Computed values

Crystal & Case & Method & Remark & Initial-state Ga 1s binding-energy shift (relative to its element's mean in the defect-free film) [eV] & Initial-state Ga 1s binding-energy shift (relative to the same atom without the defect) [eV] \\
\hline
amorphous-phase InGaZnO$_4$ & Ga atom (bonded to 5 O; 3.83 Å from the defect) at an O vacancy (charge +2; the missing O was bonded to 1 In, 1 Ga and 1 Zn; nearest metals In at 2.1 Å, Ga at 2.3 Å, Zn at 2.4 Å, In at 3.0 Å and In at 3.4 Å) & DFT (r2SCAN) & not checked against measurements; a learned potential made the glass; without the cell's charged background, about 0.2 eV higher per unit of positive charge; with the core hole its sign may differ & 0.20 & 0.09 \\